Computed values

Q: What does PBEsol give for interstitial F at the coincidence interface of tetragonal MoSi2(110) with β-Si3N4(0001) (area per solute 0.53 nm², supercell with 3:1 surface cells, rotation angle 29.9°, in-plane strains in Si3N4 of 3.1% and 2.8%) (remark: the same calculation in r2SCAN missed its lab check; an idealized interface, with no sites tried inside the Si3N4; the fracture surfaces are metastable)?
A: The Rice-Wang strengthening energy per solute atom (positive = strengthening, negative = embrittling), solute remaining on the MoSi2 surface is -1.45 eV.

Q: What does r2SCAN give for Mn→Ni substitution (Mn in place of Ni) at the Σ3 (111)[1-10] symmetric tilt GB in CsCl-structure NiAl (1 solute atom per 0.57 nm²) (remark: not checked against measurements)?
A: The effect of solute on work of separation, per solute atom, Rice-Wang (positive = cohesion-enhancing, negative = embrittling), ground-state solute site on either fracture surface is -0.49 eV, the W_sep(segregated) − W_sep(clean), solute at the lowest-energy site on either fracture surface is -0.14 J m-2 and the surface segregation energy from a substitutional site in bulk NiAl, solute at its most stable site on either fracture surface (negative if bound) is -0.91 eV.

Q: What does PBEsol give for sulfur substituting for aluminum at the Σ7 (321)[-111] symmetric tilt grain boundary in CsCl-type RuAl (1 solute atom per 1.00 nm²) (remark: not checked against measurements)?
A: The effect of solute on work of separation, per solute atom, Rice-Wang (positive = cohesion-enhancing, negative = embrittling), ground-state solute site on either fracture surface is -0.84 eV.

Task: estimate the RPBE result for Si impurity at the hcp-Ru Σ13(31-40)[0001] STGB (1 solute atom per 0.83 nm²) (remark: only its sign in r2SCAN was checked against measurements; the host has moments that may be an artifact).
Answer: effect of solute on work of separation, per solute atom, Rice-Wang (positive = cohesion-enhancing, negative = embrittling), ground-state solute site on either fracture surface -0.35 eV

Task: estimate the r2SCAN+rVV10 result for S substituting for Cu at the coincidence interface of Al-terminated θ-CuAl2(001) with two sheets of graphene (area per solute 1.08 nm², commensurate at 3:20 surface cells, twist angle of 15°, in-plane strains of 3.5% and -0.4% in the graphene) (remark: the same calculation in r2SCAN missed its lab check; an idealized interface, with no sites tried inside the graphene).
Answer: Rice-Wang strengthening energy per solute atom (positive = strengthening, negative = embrittling), solute remaining on the CuAl2 surface -0.28 eV and shift in the work of separation per unit interface area due to segregation, for cleavage leaving the solute on CuAl2 -0.04 J m-2

Q: What does r2SCAN give for fcc Cu Σ9 (221)[1-10] symmetrical tilt grain boundary with Mg impurity (1 solute atom per 0.77 nm²) (remark: only its sign was checked against measurements)?
A: The Rice-Wang ΔW_sep per solute, no solute migration to a better surface site after cleavage (< 0 embrittling) is -0.24 eV and the W_sep(segregated) − W_sep(clean), as-cleaved solute position is -0.05 J m-2.

Task: estimate the RPBE result for C at the coincidence interface of Ir(111) with Si-terminated 3C-SiC(111) (one solute atom per 0.77 nm², matched at 4:3 surface cells, rotated by 30°, SiC strained by 1.9% and 1.9%) (remark: the same calculation in r2SCAN missed its lab check; an idealized interface, with no sites tried inside the SiC; the conductor would break within itself first).
Answer: Δ(2γ_int) per solute atom in the Rice-Wang model, solute on the Ir fracture surface (negative = embrittling) -1.42 eV

Task: estimate the PBEsol result for P replacing Ti at the (113) twin boundary in C54-phase TiSi2 (one impurity atom per 0.72 nm², a being the shortest cell edge and c the longest) (remark: not checked against measurements; the fracture surfaces are metastable).
Answer: effect of solute on work of separation, per solute atom, Rice-Wang (positive = cohesion-enhancing, negative = embrittling), ground-state solute site on either fracture surface -1.96 eV

Q: What does RPBE give for aluminum substituted for silicon at the Σ11 (113)[1-10] symmetrical tilt grain boundary in fluorite-structured NiSi2 (1 solute atom per 0.72 nm²) (remark: not checked against measurements)?
A: The effect of solute on work of separation, per solute atom, Rice-Wang (positive = cohesion-enhancing, negative = embrittling), ground-state solute site on either fracture surface is 0.35 eV.

Q: What does r2SCAN give for Te at the Σ5 (210)[001] symmetric tilt grain boundary in fcc Ag (one solute atom per 0.75 nm²) (remark: only its sign was checked against measurements)?
A: The Rice-Wang ΔW_sep per solute, no solute migration to a better surface site after cleavage (< 0 embrittling) is -0.71 eV and the W_sep(segregated) − W_sep(clean), as-cleaved solute position is -0.15 J m-2.

Task: estimate the RPBE result for interstitial H at the coincidence interface of C54 TiSi2(001) with Ru(0001) (one solute per 0.79 nm² of interface, 1:3 commensurate surface cells, twist angle 29.9°, in-plane strains of 2% and 1.4% in Ru, axes chosen so that a < b < c) (remark: the same calculation in r2SCAN missed its lab check; an idealized interface, with no sites tried inside the Ru; the conductor would break within itself first).
Answer: Rice-Wang strengthening energy per solute atom (positive = strengthening, negative = embrittling), solute remaining on the TiSi2 surface -0.66 eV

Task: estimate the RPBE result for Ti substituting for Si at the (114)[1-10] symmetric tilt grain boundary in C11b WSi2 (one solute atom per 0.82 nm²) (remark: not checked against measurements).
Answer: Rice-Wang ΔW_sep per solute, no solute migration to a better surface site after cleavage (< 0 embrittling) 0.17 eV

Q: What does RPBE give for Nb at the Mo/β-Si3N4 coincidence phase boundary, (110) plane of Mo against (0001) plane of β-Si3N4 (area per solute 1.05 nm², supercell with 15:2 surface cells, rotation angle 19.5°, in-plane strains in Si3N4 of 3.6% and 1.5%) (remark: the same calculation in r2SCAN missed its lab check; an idealized interface, with no sites tried inside the Si3N4)?
A: The Δ(2γ_int) per solute atom in the Rice-Wang model, solute on the Mo fracture surface (negative = embrittling) is 0.39 eV.

Task: estimate the rev-vdW-DF2 result for interstitial N at the coincidence interface of Pnma NiSi(010) with two sheets of graphene (area per solute 1.13 nm², commensurate at 4:21 surface cells, twist angle of 12.6°, in-plane strains of 2.4% and 1% in the graphene) (remark: the same calculation in r2SCAN missed its lab check; an idealized interface, with no sites tried inside the graphene).
Answer: Rice-Wang strengthening energy per solute atom (positive = strengthening, negative = embrittling), solute remaining on the NiSi surface 0.03 eV

Q: What does r2SCAN give for interstitial O at the coincidence interface of Al3Sc(111) with N-terminated TiN(111) (one solute atom per 0.87 nm², matched at 1:4 surface cells, rotated by 0°, TiN strained by -3.4% and -3.4%) (remark: this method missed its lab check; an idealized interface, with no sites tried inside the TiN; the fracture surfaces are metastable; the conductor would break within itself first)?
A: The Rice-Wang strengthening energy per solute atom (positive = strengthening, negative = embrittling), solute remaining on the Al3Sc surface is -0.62 eV and the shift in the work of separation per unit interface area due to segregation, for cleavage leaving the solute on Al3Sc is -0.11 J m-2.

Q: What does r2SCAN give for interstitial H segregated to the tetragonal MoSi2(110)/TiN(111) interface with N termination of the TiN (area per solute 0.71 nm², supercell with 4:9 surface cells, rotation angle 0.1°, in-plane strains in TiN of 0.9% and 0.6%) (remark: this method missed its lab check; an idealized interface, with no sites tried inside the TiN; the fracture surfaces are metastable)?
A: The Rice-Wang strengthening energy per solute atom (positive = strengthening, negative = embrittling), solute remaining on the MoSi2 surface is -0.72 eV and the shift in the work of separation per unit interface area due to segregation, for cleavage leaving the solute on MoSi2 is -0.16 J m-2.